Calculated properties

formula & symmetry & case & method & remark & result \\
\hline
GaAlGe4Sb2 & I-4, no. 82 & - & r2SCAN & - & aggregate shear-wave velocity VS 2.792 km s⁻¹; θD^el 309.8 K \\
SnHgNa2Se4 & I-4, no. 82 & point defect In_Hg, substituted fraction x = 1/4 & MACE-MPA-0 (machine-learned potential) & - & substitutional energy -0.74 eV \\
(010) SnCd2O4 surface & C2/m, no. 12 & 8.2 Å thick & r²SCAN+rVV10 & - & E_surf 1.34 J/m^2 \\
(110) Pd4RuTi3 surface & P4/mmm, no. 123 & 9.0 Å thick & HSE06 & doubtful: it includes the strain energy of another functional's geometry & E_surf 1.88 J/m^2 \\